Compound; System; Theory; Remark; Total cross section for ionization by electron impact at 8 eV [Å²]; Total cross section for ionization by electron impact at 10 eV [Å²]; Total cross section for ionization by electron impact at 12 eV [Å²]; Total cross section for ionization by electron impact at 15 eV [Å²]; Total cross section for ionization by electron impact at 20 eV [Å²]; Total cross section for ionization by electron impact at 30 eV [Å²]
gaseous P(OH)2; name: dihydroxophosphorus; binary-encounter-Bethe (BEB) theory on Hartree-Fock orbitals with an ωB97M-V threshold; not checked against measurements; 0.0711; 0.354; 0.620; 1.14; 2.33; 4.35
gaseous CoCp(CO)(NH3); name: ammine(carbonyl)(cyclopentadienyl)cobalt; binary-encounter-Bethe (BEB) theory on Hartree-Fock orbitals with an ωB97M-V threshold; "not checked against measurements; Hartree-Fock's electronic state may differ from DFT's; a ground state's spin is unsure"; 0.274; 1.11; 2.07; 3.51; 6.91; 12.6
gaseous Ru(CO)(N2); name: carbonyl(dinitrogen)ruthenium; binary-encounter-Bethe (BEB) theory on Hartree-Fock orbitals with an ωB97M-V threshold; "not checked against measurements; Hartree-Fock's electronic state may differ from DFT's"; 0.0563; 0.558; 1.43; 2.63; 4.56; 7.81
gaseous Pt(acac); name: (acetylacetonato)platinum; binary-encounter-Bethe (BEB) theory on Hartree-Fock orbitals with an ωB97M-V threshold; "not checked against measurements; Hartree-Fock's electronic state may differ from DFT's"; 0.0548; 0.440; 1.43; 3.26; 7.30; 13.5
gaseous Hf(OtBu)3; name: tris(tert-butoxo)hafnium; binary-encounter-Bethe (BEB) theory on Hartree-Fock orbitals with an ωB97M-V threshold; "not checked against measurements; Hartree-Fock's electronic state may differ from DFT's"; 0.618; 1.12; 1.71; 4.35; 12.6; 25.4
gaseous AlCl(NMe2); name: chloro(dimethylamido)aluminium; binary-encounter-Bethe (BEB) theory on Hartree-Fock orbitals with an ωB97M-V threshold; not checked against measurements; 0.00345; 0.397; 0.977; 2.38; 5.51; 9.82
gaseous SiMe(NMe2)2; name: bis(dimethylamido)(methyl)silicon; binary-encounter-Bethe (BEB) theory on Hartree-Fock orbitals with an ωB97M-V threshold; not checked against measurements; 0.371; 0.867; 1.66; 3.28; 7.83; 14.7
gaseous HfCp2Me; name: bis(cyclopentadienyl)(methyl)hafnium; binary-encounter-Bethe (BEB) theory on Hartree-Fock orbitals with an ωB97M-V threshold; "not checked against measurements; Hartree-Fock's electronic state may differ from DFT's"; 0.694; 1.73; 3.77; 6.73; 12.8; 21.5
gaseous GeMe3(NEt2); name: (diethylamino)trimethylgermane; binary-encounter-Bethe (BEB) theory on Hartree-Fock orbitals with an ωB97M-V threshold; not checked against measurements; 0.0964; 0.528; 1.09; 2.96; 8.61; 16.9
gaseous Fe(dmbd)(CO)2; name: dicarbonyl(2,3-dimethylbutadiene)iron; binary-encounter-Bethe (BEB) theory on Hartree-Fock orbitals with an ωB97M-V threshold; "not checked against measurements; Hartree-Fock's electronic state may differ from DFT's; a ground state's spin is unsure"; 0.106; 0.715; 1.39; 2.65; 6.31; 13.0
gaseous SrMe2; name: dimethylstrontium; binary-encounter-Bethe (BEB) theory on Hartree-Fock orbitals with an ωB97M-V threshold; not checked against measurements; 0.272; 1.39; 2.44; 4.52; 7.37; 10.5
gaseous Ga(tBu); name: (tert-butyl)gallium; binary-encounter-Bethe (BEB) theory on Hartree-Fock orbitals with an ωB97M-V threshold; not checked against measurements; 0.275; 0.936; 1.51; 2.94; 6.07; 10.5
gaseous Rh(CO); name: carbonylrhodium; binary-encounter-Bethe (BEB) theory on Hartree-Fock orbitals with an ωB97M-V threshold; "not checked against measurements; Hartree-Fock's electronic state may differ from DFT's"; 0.00977; 0.265; 0.859; 1.92; 3.55; 5.99
gaseous NbMe2; name: dimethylniobium; binary-encounter-Bethe (BEB) theory on Hartree-Fock orbitals with an ωB97M-V threshold; "not checked against measurements; Hartree-Fock's electronic state may differ from DFT's"; 0.233; 0.799; 1.77; 3.33; 6.21; 9.63
gaseous PbMe; name: methyllead; binary-encounter-Bethe (BEB) theory on Hartree-Fock orbitals with an ωB97M-V threshold; "not checked against measurements; too low, as an outer core shell is left out"; 0.433; 1.35; 2.29; 3.38; 5.25; 7.28
gaseous As(OMe)2; name: dimethoxoarsenic; binary-encounter-Bethe (BEB) theory on Hartree-Fock orbitals with an ωB97M-V threshold; not checked against measurements; 0.0239; 0.309; 0.610; 1.56; 3.77; 7.50
gaseous Sb(SiMe3)3; name: tris(trimethylsilyl)antimony; binary-encounter-Bethe (BEB) theory on Hartree-Fock orbitals with an ωB97M-V threshold; not checked against measurements; 0.247; 1.45; 3.16; 7.05; 16.8; 29.9
gaseous Mg(OMe); name: methoxomagnesium; binary-encounter-Bethe (BEB) theory on Hartree-Fock orbitals with an ωB97M-V threshold; not checked against measurements; 0.199; 0.783; 1.48; 2.47; 4.10; 6.12
gaseous SnMe(NMe2)2; name: bis(dimethylamido)(methyl)tin; binary-encounter-Bethe (BEB) theory on Hartree-Fock orbitals with an ωB97M-V threshold; "not checked against measurements; its ionization threshold is unsure"; 0.226; 0.805; 1.75; 3.66; 8.52; 15.6
gaseous Si(OtBu)3; name: tris(tert-butoxo)silicon; binary-encounter-Bethe (BEB) theory on Hartree-Fock orbitals with an ωB97M-V threshold; not checked against measurements; 0.198; 0.512; 0.825; 3.08; 10.9; 23.4
gaseous HfClBr2; name: dibromochlorohafnium; binary-encounter-Bethe (BEB) theory on Hartree-Fock orbitals with an ωB97M-V threshold; "not checked against measurements; Hartree-Fock's electronic state may differ from DFT's"; 0.0119; 0.272; 0.539; 2.73; 6.71; 11.2
gaseous PbH; name: lead monohydride; binary-encounter-Bethe (BEB) theory on Hartree-Fock orbitals with an ωB97M-V threshold; "not checked against measurements; too low, as an outer core shell is left out"; 0.225; 0.930; 1.89; 3.00; 4.29; 5.51
gaseous Ru(iPrCp)2; name: bis(isopropylcyclopentadienyl)ruthenium; binary-encounter-Bethe (BEB) theory on Hartree-Fock orbitals with an ωB97M-V threshold; "not checked against measurements; Hartree-Fock's electronic state may differ from DFT's"; 0.587; 2.00; 4.04; 7.98; 16.9; 30.1
gaseous Ru(chd)(CO)2; name: dicarbonyl(1,3-cyclohexadiene)ruthenium; binary-encounter-Bethe (BEB) theory on Hartree-Fock orbitals with an ωB97M-V threshold; "not checked against measurements; Hartree-Fock's electronic state may differ from DFT's"; 0.0308; 0.481; 1.52; 3.63; 8.05; 15.5
gaseous ZrCl2(OMe); name: dichloro(methoxo)zirconium; binary-encounter-Bethe (BEB) theory on Hartree-Fock orbitals with an ωB97M-V threshold; "not checked against measurements; Hartree-Fock's electronic state may differ from DFT's"; 0.0856; 0.370; 0.616; 2.19; 5.49; 9.96
gaseous Ni(NMe2); name: (dimethylamido)nickel; binary-encounter-Bethe (BEB) theory on Hartree-Fock orbitals with an ωB97M-V threshold; "not checked against measurements; its ionization threshold is unsure; Hartree-Fock's electronic state may differ from DFT's"; 0.318; 0.962; 1.65; 2.74; 4.87; 7.98
gaseous RuH(CO)4; name: tetracarbonylhydridoruthenium; binary-encounter-Bethe (BEB) theory on Hartree-Fock orbitals with an ωB97M-V threshold; "not checked against measurements; Hartree-Fock's electronic state may differ from DFT's"; 0.0314; 0.235; 0.508; 1.54; 3.56; 8.26
gaseous IrCp(NMe3); name: (cyclopentadienyl)(trimethylamine)iridium; binary-encounter-Bethe (BEB) theory on Hartree-Fock orbitals with an ωB97M-V threshold; "not checked against measurements; Hartree-Fock's electronic state may differ from DFT's"; 1.18; 2.68; 4.51; 7.32; 13.1; 21.7
gaseous TiCp(NMe2); name: (cyclopentadienyl)(dimethylamido)titanium; binary-encounter-Bethe (BEB) theory on Hartree-Fock orbitals with an ωB97M-V threshold; "not checked against measurements; Hartree-Fock's electronic state may differ from DFT's"; 0.269; 1.12; 2.45; 4.56; 9.17; 16.0
gaseous In(Me-amd); name: (N,N'-dimethylacetamidinato)indium; binary-encounter-Bethe (BEB) theory on Hartree-Fock orbitals with an ωB97M-V threshold; not checked against measurements; 0.219; 1.14; 2.06; 3.78; 7.41; 12.8
gaseous BMe2(AsH3); name: (arsine)dimethylboron; binary-encounter-Bethe (BEB) theory on Hartree-Fock orbitals with an ωB97M-V threshold; not checked against measurements; 0.777; 1.34; 1.81; 3.07; 6.32; 10.5
gaseous ZrCpBr; name: bromo(cyclopentadienyl)zirconium; binary-encounter-Bethe (BEB) theory on Hartree-Fock orbitals with an ωB97M-V threshold; "not checked against measurements; Hartree-Fock's electronic state may differ from DFT's"; 0.430; 1.12; 2.73; 5.42; 9.69; 15.2